First-principles data

AlMe2Cl adsorbed on amorphous InGaZnO4 with 6.9 OH per nm², undissociated, 0.86 molecules/nm²; HSE06-D3//r2SCAN+rVV10 (remark: not checked against measurements; one small patch, and a learned potential made the glass; counts from the monomer, though the vapour can be largely dimers; the surface is metastable, as it has a lower form; a bond of the surface opens); adsorption energy (negative if bound) -2.35 eV
AlMe2(OiPr) adsorbed on bare bixbyite In2O3(111), undissociated, 0.56 molecules/nm²; rev-vdW-DF2//r2SCAN+rVV10 (remark: not checked against measurements; counts from the monomer, though the vapour can be largely dimers; at best metastable, as a reacted form is lower in r2SCAN+rVV10); adsorption energy (negative if bound) -2.77 eV
C2H6 adsorbed on bare Ge(100), with buckled dimers (p(2×2)), coverage 0.78 per nm², intact; rev-vdW-DF2//r2SCAN+rVV10 (remark: the same calculation in r2SCAN+rVV10 missed its lab check); adsorption energy (negative if bound) -0.25 eV
PhSH adsorbed on bare Ru(0001), undissociated, 0.99 molecules/nm²; vdW-DF2 (remark: the same calculation in r2SCAN+rVV10 missed its lab check; at best metastable, as a reacted form is lower in r2SCAN+rVV10); adsorption energy (negative if bound) -1.02 eV
HfCp2Cl2 adsorbed on hydroxylated monoclinic HfO2(-111), with 2.3 terminal OH and 2.3 bridging OH per nm², undissociated, 0.76 molecules/nm²; rev-vdW-DF2//r2SCAN+rVV10 (remark: not checked against measurements); adsorption energy (negative if bound) -1.32 eV
CO adsorbed on Co(0001); optB88-vdW//rev-vdW-DF2 (remark: the same calculation in rev-vdW-DF2 missed its lab check); adsorption energy (negative if bound) -1.71 eV; formation energy (against CH4(g), H2O(g) and H2(g)) 0.92 eV
HF adsorbed on bare Mo(110), coverage 0.89 per nm², intact; rev-vdW-DF2 (remark: the same calculation in r2SCAN+rVV10 missed its lab check; at best metastable, as a reacted form is lower in r2SCAN+rVV10); adsorption energy (negative if bound) -0.32 eV
pyrrole adsorbed on α-quartz SiO2(0001) with 9.7 geminal silanols per nm², undissociated, 0.70 molecules/nm²; HSE06-D3//r2SCAN+rVV10 (remark: the same calculation in r2SCAN+rVV10 missed its lab check); adsorption energy (negative if bound) -0.51 eV